First-principles data

According to r2SCAN meta-GGA, Mn2Al3Si (Fd-3m, #227) has a magnitude of e²qQ/h at the Al site of 9.70 MHz, a highest-frequency Al NQR line of 2.83 MHz, a V_zz at the Si nucleus of -5.65 ×10²¹ V/m² and a Si quadrupolar asymmetry parameter η_Q of 0.08.

According to r2SCAN+rVV10, C14H18Cl2N2Pd (P-1, #2) has a magnitude of e²qQ/h at the Cl site of 36.5 MHz and a highest-frequency Cl NQR line of 18.3 MHz.

According to r2SCAN+rVV10, KLiSrI4 (P2_1/m, #11) has a magnitude of e²qQ/h at the Li site of 0.028 MHz, a highest-frequency Li NQR line of 0.015 MHz, a V_zz at the Sr nucleus of 4.03 ×10²¹ V/m², a Sr quadrupolar asymmetry parameter η_Q of 0.60, a magnitude of e²qQ/h at the Sr site of 29.7 MHz and a highest-frequency Sr NQR line of 4.80 MHz.

At the r2SCAN+rVV10 level, CsThBS4 (P2_1/m, #11) shows a magnitude of e²qQ/h at the Th site of 2231 MHz, a highest-frequency Th NQR line of 625 MHz, a V_zz at the B nucleus of 0.36 ×10²¹ V/m², a B quadrupolar asymmetry parameter η_Q of 0.82, a magnitude of e²qQ/h at the B site of 0.356 MHz and a highest-frequency B NQR line of 0.197 MHz.

According to r2SCAN meta-GGA, TiVMn (Imma, #74) has a magnitude of e²qQ/h at the V site of 3.01 MHz, a highest-frequency V NQR line of 0.644 MHz, a V_zz at the Mn nucleus of -2.66 ×10²¹ V/m², a Mn quadrupolar asymmetry parameter η_Q of 0.22, a magnitude of e²qQ/h at the Mn site of 21.2 MHz and a highest-frequency Mn NQR line of 6.30 MHz.

At the r2SCAN meta-GGA level, BaMgAgZn2 (Imm2, #44) shows a magnitude of e²qQ/h at the Mg site of 1.30 MHz, a highest-frequency Mg NQR line of 0.352 MHz, a V_zz at the Ag nucleus of -6.27 ×10²¹ V/m² and an Ag quadrupolar asymmetry parameter η_Q of 0.77.

At the r2SCAN meta-GGA level, CaNiAlSi2 (I-4m2) shows a magnitude of e²qQ/h at the Ni site of 1.93 MHz, a highest-frequency Ni NQR line of 0.964 MHz, a V_zz at the Al nucleus of -0.92 ×10²¹ V/m², an Al quadrupolar asymmetry parameter η_Q of 0.00, a magnitude of e²qQ/h at the Al site of 3.27 MHz and a highest-frequency Al NQR line of 0.981 MHz.

At the r2SCAN+U+rVV10 level, Cs2InTiI6 (C2/m, #12) shows a magnitude of e²qQ/h at the In site of 23.3 MHz, a highest-frequency In NQR line of 3.88 MHz, a V_zz at the Ti nucleus of 7.66 ×10²¹ V/m², a Ti quadrupolar asymmetry parameter η_Q of 0.19, a magnitude of e²qQ/h at the Ti site of 45.8 MHz and a highest-frequency Ti NQR line of 9.77 MHz.

According to r2SCAN+rVV10, KScSe2 (R-3m, #166) has a magnitude of e²qQ/h at the Sc site of 1.06 MHz, a highest-frequency Sc NQR line of 0.228 MHz, a V_zz at the Se nucleus of -0.88 ×10²¹ V/m² and a Se quadrupolar asymmetry parameter η_Q of 0.00.

At the r2SCAN+U+rVV10 level, KMnInCl4 (P2_1/m, #11) shows a magnitude of e²qQ/h at the Mn site of 12.9 MHz, a highest-frequency Mn NQR line of 3.52 MHz, a V_zz at the In nucleus of -1.84 ×10²¹ V/m², an In quadrupolar asymmetry parameter η_Q of 0.75, a magnitude of e²qQ/h at the In site of 34.4 MHz and a highest-frequency In NQR line of 5.47 MHz.

According to r2SCAN meta-GGA, BaCe2MnN4 (Cmcm, #63) has a magnitude of e²qQ/h at the Mn site of 33.5 MHz and a highest-frequency Mn NQR line of 9.96 MHz.

According to r2SCAN+rVV10, CsCmS4 (P4/nbm) has a magnitude of e²qQ/h at the S site of 43.0 MHz and a highest-frequency S NQR line of 21.5 MHz.

At the r2SCAN meta-GGA level, BiScO3 (P2_1/c, #14) shows a magnitude of e²qQ/h at the Sc site of 14.6 MHz and a highest-frequency Sc NQR line of 3.02 MHz.

At the r2SCAN meta-GGA level, K2PtH2F8 (P21/c) shows a magnitude of e²qQ/h at the H site of 0.222 MHz and a highest-frequency H NQR line of 0.168 MHz.

According to r2SCAN meta-GGA, TiMoAuAl (Pmmm, #47) has a magnitude of e²qQ/h at the Mo site of 3.68 MHz, a highest-frequency Mo NQR line of 1.01 MHz, a V_zz at the Al nucleus of -2.51 ×10²¹ V/m², an Al quadrupolar asymmetry parameter η_Q of 0.08, a magnitude of e²qQ/h at the Al site of 8.89 MHz and a highest-frequency Al NQR line of 2.66 MHz.

According to r2SCAN meta-GGA, ZrTi2S (Pnma) has a magnitude of e²qQ/h at the Ti site of 19.1 MHz, a highest-frequency Ti NQR line of 4.04 MHz, a V_zz at the S nucleus of -0.95 ×10²¹ V/m², a S quadrupolar asymmetry parameter η_Q of 0.60, a magnitude of e²qQ/h at the S site of 1.60 MHz and a highest-frequency S NQR line of 0.846 MHz.